{"formula": "zinc-blende GaP", "sg": "F-43m", "case": "(110)-oriented surface, 15.4 Å slab", "xc": "GGA-PBEsol", "computed energy band gap [eV]": 0.98, "measured": "bulk GaP (F-43m): band gap 2.2 eV"}
{"formula": "ordered Ga0.5Al0.5P", "sg": "R3m", "xc": "GFN1-xTB (tight binding)", "mean atomic volume [Å³ per atom]": 21.9}
{"formula": "YSi2", "sg": "P6/mmm", "case": "(11-20)-oriented surface, 8.1 Å slab", "xc": "PET-MAD-S 1.6 (machine-learned potential)", "surface energy [J/m2]": 0.71}
{"formula": "V2CoNiSi2", "sg": "P-4m2", "case": "neutral Co_i center, 24-atom cell, μi = μi(pure element)", "xc": "SevenNet-0 (machine-learned potential)", "formation energy [eV]": -0.62}
{"formula": "SnBiSbTe4", "sg": "R3m", "case": "neutral Sb-on-Sn antisite, 28-atom cell", "xc": "optB88-vdW", "computed E_LUMO − E_HOMO [eV]": 0.000}
{"formula": "L12 Ni3Fe", "sg": "Pm-3m", "case": "(111) surface, 8.1 Å film", "xc": "vdW-DF-C09", "remark": "doubtful", "spin polarization near the Fermi level [%]": -65.16}
{"formula": "cubic CdSe", "sg": "F-43m", "xc": "PET-OMAD-S (machine-learned potential)", "compression modulus [GPa]": 51, "measured": "CdSe (P63mc): bulk modulus 55 GPa"}
{"formula": "Cs3KAg4Ti2Te8", "sg": "Amm2", "xc": "r²SCAN", "average nearest-neighbor distance around K (CN = 18) [angstrom]": 4.223}